Computed values

PET-MAD-S 1.6 (machine-learned potential) predicts that orthorhombic Zr2Pt3 in Cmcm (remark: without LO-TO splitting) has a highest-frequency Γ mode without LO–TO splitting of 210 1/cm.

PET-OMAD-S (machine-learned potential) predicts that trigonal HfV2SiC4 in P3m1 (remark: without LO-TO splitting) has a highest-frequency Γ mode without LO–TO splitting of 774 1/cm.

MACE-MPA-0 (machine-learned potential) gives SrPd2GaAl in I-4m2 (remark: without LO-TO splitting) a highest-frequency Γ mode without LO–TO splitting of 216 1/cm.

DFT-PBEsol predicts that monoclinic Pd6Pt in C2/m (remark: without LO-TO splitting) has a highest-frequency Γ mode without LO–TO splitting of 215 1/cm.

DFT-PBEsol gives orthorhombic TaNb2VN4 in Pmm2 (external pressure of 3 GPa) (remark: without LO-TO splitting) a highest-frequency Γ mode without LO–TO splitting of 670 1/cm.

SevenNet-l3i5 (machine-learned potential) predicts that monoclinic Ba2Y2O5 in P2_1/c (remark: without LO-TO splitting) has a highest-frequency Γ mode without LO–TO splitting of 743 1/cm.

PET-OMat-S (machine-learned potential) gives Hf2Fe7 in C2/m (remark: without LO-TO splitting) a highest-frequency Γ mode without LO–TO splitting of 362 1/cm.

PET-OMat-S (machine-learned potential) predicts that monoclinic Zr2Nb2B3 in C2/m (remark: without LO-TO splitting) has a highest-frequency Γ mode without LO–TO splitting of 596 1/cm.

MACE-MPA-0 (machine-learned potential) gives monoclinic ScRe5 in C2/m (remark: without LO-TO splitting) a highest-frequency Γ mode without LO–TO splitting of 292 1/cm.

PET-OMat-S (machine-learned potential) gives monoclinic Ga6TeSSe in Cm (remark: without LO-TO splitting) a highest-frequency Γ mode without LO–TO splitting of 154 1/cm.

CHGNet 0.3.0 (machine-learned potential) predicts that Ba3ScMn2O9 in P-3m1 (remark: not the ground state; without LO-TO splitting) has a highest-frequency Γ mode without LO–TO splitting of 670 1/cm.

SevenNet-l3i5 (machine-learned potential) gives orthorhombic Ti3Pd3Ge2Si in Imm2 (remark: without LO-TO splitting) a highest-frequency Γ mode without LO–TO splitting of 279 1/cm.